Calculated properties

## C2GeW4Zn in P-6m2, No. 187
DFT (r2SCAN) results
average volume per atom: 13 A^3/atom

## Ir2Cu3 in C2/m
DFT (LDA) results
average volume per atom: 12 A^3/atom

## LaLuNb2O8 in I-4
SevenNet-0+D3(BJ) (machine-learned potential) results
average volume per atom: 13 A^3/atom

## Pb6Se4S in C2
DFT (r2SCAN) results
average volume per atom: 30 A^3/atom